When dissociative electron attachment to gas-phase InCl3(PH3) yielding Cl⁻ and InCl2(PH3) is calculated with CCSD(T)//ωB97X-D3(BJ) (remark: not checked against measurements), the thermodynamic energy threshold E_thr at 0 K is 0.42 eV. We ran ωB97M-V//ωB97X-D3(BJ) on the gas-phase ion-pair formation e⁻ + InMe(SiMe3) → In(SiMe3)⁺ + CH3⁻ + e⁻ (remark: not checked against measurements) and found that its thermodynamic energy threshold E_thr at 0 K is 7.74 eV. When e + RuOCl4 → Cl + RuOCl3+ + 2e (dissociative ionization, gas phase) is calculated with PBE0-D3(BJ)//ωB97X-D3(BJ) (remark: not checked against measurements), the thermodynamic energy threshold E_thr at 0 K is 11.18 eV. We ran r2SCAN-D4//ωB97X-D3(BJ) on dissociative electron attachment to gas-phase HfBr2 yielding Br⁻ and HfBr (remark: not checked against measurements) and found that its thermodynamic energy threshold E_thr at 0 K is 1.45 eV. When e + CoClBr → Cl + CoBr+ + 2e (dissociative ionization, gas phase) is calculated with r2SCAN-D4//ωB97X-D3(BJ) (remark: not checked against measurements; an electronic state is unsure), the thermodynamic energy threshold E_thr at 0 K is 12.77 eV. When the gas-phase ion-pair formation e⁻ + Al(allyl)2 → Al(allyl)⁺ (rearranged) + allyl⁻ + e⁻ is calculated with B2GP-PLYP-D3(BJ)//ωB97X-D3(BJ) (remark: not checked against measurements), the thermodynamic energy threshold E_thr at 0 K is 8.21 eV. We ran ωB97M-V//ωB97X-D3(BJ) on dissociative electron capture by gaseous SiCl2(NH2) to give SiCl(NH2)⁻ and atomic chlorine (remark: not checked against measurements) and found that its thermodynamic energy threshold E_thr at 0 K is 2.51 eV. We ran r2SCAN-D4//ωB97X-D3(BJ) on the gas-phase dissociative ionization e⁻ + Ru(allyl)Cl(CO) → RuCl(CO) + allyl⁺ + 2 e⁻ (remark: not checked against measurements; a ground state's spin is unsure) and found that its thermodynamic energy threshold E_thr at 0 K is 11.64 eV.